Calculated properties

Calculations on a sheet of HfSeH2 [R-3m] (2 layers) with rVV10 yield a hole mass (harmonic mean over directions) of 0.440 m_e.
Calculations on S substituting for Te in Sc4As3Te [Cmmm] (1 in 4) with rev-vdW-DF2 (remark: doubtful: it includes the strain energy of another functional's geometry) yield a substitution energy of -1.52 eV.
With optPBE-vdW, we obtain for an intermetallic Sc4Pd2NiZn(11-20) slab [R-3m] (6.9 Å film) (remark: doubtful: it includes the strain energy of another functional's geometry) a surface energy of 1.30 J/m2.
Calculations on an Ag-for-Zn substitution (AgZn) (site 1 of 2) in La4Zn3Si5 (lanthanum zinc silicide) [P-6m2] (1 in 9) with optB88-vdW yield a density of states within about 0.4 eV of the Fermi level of 0.453 states/eV per atom.